DFT results

crystal; space group; method; remark; result
rhombohedral Y6PO12; R-3; PBEsol; without LO-TO splitting; highest-frequency Γ mode without LO–TO splitting 654 1/cm
tetragonal ZnAl2SnAs4; I-42m; PET-OMat-S (machine-learned potential); -; formation energy per atom -0.3 eV/atom